First-principles data

## B2 TiCo [Pm-3m], (111) surface
r2SCAN meta-GGA results
surface energy: 2.7 J/m²

## LaCo2P4 [I4/mmm], (110) surface, no spin
DFT (PBEsol) results
surface energy: 1.0 J/m²

## orthorhombic Au$_3$CuTi$_4$(120) surface [Pmm2]
r2SCAN meta-GGA results
surface energy: 1.8 J/m²

## triclinic Sn$_2$Hg$_3$Ag$_4$Se$_9$(10-1) surface [P1]
r2SCAN+rVV10 results
surface energy: 0.3 J/m²

## triclinic Ta$_7$RuLa$_8$O$_{31}$N(001) surface [P1]
r2SCAN meta-GGA results
remark: may be polar
surface energy: 1.1 J/m²

## orthorhombic Na$_7$O$_6$P(201) surface [Pna2$_1$]
DFT (PBEsol) results
remark: may be polar
surface energy: 0.5 J/m²

## Ti2GeSi3 [Pmmn], (012) surface
r2SCAN meta-GGA results
surface energy: 1.5 J/m²

## orthorhombic Al$_2$InYO$_6$(211) surface [Pmn2$_1$]
r2SCAN meta-GGA results
surface energy: 1.5 J/m²

## orthorhombic SnGe$_2$(013) surface [Imma]
r2SCAN meta-GGA results
surface energy: 0.7 J/m²

## monoclinic TaZnLaSrO$_6$(112) surface [P2$_1$]
r2SCAN meta-GGA results
surface energy: 1.2 J/m²

## tetragonal Cu$_2$La$_3$Sb$_4$(213) surface [I-42d]
r2SCAN meta-GGA results
surface energy: 0.9 J/m²

## cubic In$_2$Ge$_2$O$_7$(111) surface [Fd-3m]
r2SCAN+rVV10 results
remark: may be polar
surface energy: 1.9 J/m²

## monoclinic CaBAsO$_5$(100) surface [C2/c]
r2SCAN meta-GGA results
surface energy: 0.7 J/m²

## tetragonal Lu$_2$CaO$_4$(001) surface [P4$_1$22]
r2SCAN meta-GGA results
remark: may be polar
surface energy: 1.8 J/m²

## tetragonal Zr$_2$CsN$_3$(103) surface [I4/mmm]
r2SCAN meta-GGA results
remark: may be polar
surface energy: 1.8 J/m²

## triclinic MoW$_2$Ta(110) surface [P1]
r2SCAN meta-GGA results
surface energy: 3.6 J/m²

## orthorhombic AlRu$_6$Ti$_3$Si$_2$(100) surface [Immm]
r2SCAN meta-GGA results
surface energy: 2.5 J/m²

## orthorhombic Y$_2$LaGe$_2$Te(001) surface [Pmmn]
r2SCAN meta-GGA results
surface energy: 0.2 J/m²

## Ag3Cu4O8 [P-1], (201) surface
r2SCAN meta-GGA results
surface energy: 0.5 J/m²

## tetragonal InHg$_2$LiS$_4$(103) surface [I-4]
r2SCAN meta-GGA results
surface energy: 0.4 J/m²

## monoclinic GaAs$_3$O$_9$(133) surface [Cc]
r2SCAN meta-GGA results
remark: perhaps lowered by a distortion
surface energy: 0.9 J/m²

## rhombohedral PtPdCo(0001) surface [R-3m]
r2SCAN meta-GGA results
surface energy: 1.3 J/m²

## TaPt3 [Pmmn], (010) surface
r2SCAN meta-GGA results
surface energy: 2.0 J/m²

## LaSCl [F-43m], (331) surface
r2SCAN+rVV10 results
surface energy: 0.6 J/m²

## hexagonal Ni$_6$NbZr(20-21) surface [P-6m2], no spin
r2SCAN meta-GGA results
surface energy: 2.4 J/m²

## orthorhombic VTa$_3$P$_4$(103) surface [Pmm2]
r2SCAN meta-GGA results
surface energy: 2.3 J/m²

## hexagonal PtRbCs(10-12) surface [P6$_3$/mmc]
r2SCAN+rVV10 results
remark: perhaps lowered by a distortion
surface energy: 0.4 J/m²

## triclinic Lu$_{16}$O$_{23}$(3-11) surface [P1]
r2SCAN meta-GGA results
remark: may be polar
surface energy: 1.1 J/m²

## monoclinic Sn$_4$In$_8$Zn$_3$MoSb$_{15}$Se(30-1) surface [Cm]
r2SCAN+rVV10 results
surface energy: 0.6 J/m²

## CsCl-type ReTi(210) surface
DFT (PBEsol) results
surface energy: 3.2 J/m²

## LiZn5Ti12O30 [Cm], (010) surface
r2SCAN meta-GGA results
surface energy: 0.9 J/m²

## monoclinic Ga$_{16}$In$_7$LaN$_{24}$(10-1) surface [Pm]
r2SCAN meta-GGA results
surface energy: 1.6 J/m²